GaInS2 [No. 187], at p = 2 GPa by PBE+D3(BJ) (remark: doubtful) -> static relative permittivity 10
TaAlN2O [No. 12], under biaxial strain of +0.8% in the (001) plane by GGA-PBEsol -> lattice constant a 7.659 Å, b-axis lattice constant 7.955 Å, c lattice constant 5.052 Å, density ρ 7.023 g cm⁻³, mean nearest-neighbour distance 1.919 Å, shortest O–neighbor distance in the first coordination shell 1.977 Å
AlInAsSb [No. 25] by GGA-PBE -> volume per atom 30 Å^3/atom
Al5HfCaSb5 [No. 8], under biaxial strain of +0.5% in the (010) plane by GGA-PBEsol -> calculated energy gap 0.0 eV